The band of the rock of CH3 bonded to N (mixed with the rock of CH3 bonded to C; the lower in wavenumber of 2 such; 2 modes per cell) at the reacting site before the step O-Hf(NEtMe)(OH)2* + H2O → O-Hf(OH)3* + HNEtMe (earlier: Hf(NEtMe)4 binds at O-H and loses NEtMe as HNEtMe, then H2O replaces the grafted group's NEtMe with OH, releasing HNEtMe (twice)) on α-cristobalite SiO2(101) with 4.9 single silanols per nm² (1.6 nm² cell) was studied in GGA-PBEsol (remark: not checked against measurements; rough, from few k-points), where its I_IR per cell (in-plane, x + y) equals 5.2 km/mol.

Within GGA-PBEsol, the band of the rock of GeH2 bonded to Ge (mixed with the wag of H bonded to Ge and Si; rock of GeH2 bonded to two Ge; one mode per cell) at the reacting site after the step Ge2H6(g) → Ge2H5* + H* (at the two atoms of one dimer (bare Ge and bare Ge)) on bare Si(001) slab with the (2×1) reconstruction (2.4 nm² surface cell) (remark: not checked against measurements; the product may have lower forms; rough, from few k-points) is found to have an I_IR per cell (in-plane, x + y) of 86 km/mol.

The band of the Ga-O stretch of OH bonded to Ga (one mode per cell) at the reacting site after the step O-SiH3* + H2O → O-SiH2(OH)* + H2 (earlier: SiH3(NiPr2) binds at O-H and loses NiPr2 as HNiPr2) on amorphous InGaZnO4 with 6.9 OH per nm² (1.2 nm² cell) was studied in GGA-PBEsol (remark: not checked against measurements; one small patch, and a learned potential made the glass; the product may have lower forms; rough, from few k-points), where its I_IR per cell (in-plane, x + y) equals 63 km/mol.

Within GGA-PBEsol, the band of the skeletal bend at N bonded to two C and two Ga (mixed with the Ga-N stretch of N bonded to two C and two Ga; skeletal bend at Ga bonded to N and three O; one mode per cell) at the reacting site after the step SiMe3(NMe2) → SiMe3* + NMe2* on bare (010)-oriented β-Ga2O3 surface (1.4 nm² surface cell) (remark: not checked against measurements; the product may have lower forms; rough, from few k-points) is found to have an I_IR per cell (in-plane, x + y) of 29 km/mol.

The band of the rock of CH3 bonded to Si (mixed with the antisymmetric Si-C stretch of CH3 bonded to Si; the 3rd highest in wavenumber of 3 such; one mode per cell) at the reacting site after the step SiMe2(NMe2)2 → SiMe2(NMe2)* + NMe2* on bare (-111) surface of monoclinic HfO2 (1.3 nm² surface cell) was studied in r²SCAN+rVV10 (remark: not checked against measurements; the product may have lower forms), where its surface-normal component of the infrared intensity per cell equals 0.1 km/mol.

The band of the rock of NH2 bonded to Si (mixed with the bend of CH bonded to two C and Ru; 2 modes per cell) at the reacting site after the step N-H* + Ru(EtCp)(dmpd) → N-Ru(EtCp)* + Hdmpd (dmpd = 2,4-dimethylpentadienyl) on (0001)-oriented β-Si3N4 with 6.0 NH2 and 6.0 NH surface species per nm² (1.5 nm² surface cell) was studied in GGA-PBEsol (remark: not checked against measurements; the product may have lower forms; rough, from few k-points), where its I_IR per cell (in-plane, x + y) equals 290 km/mol.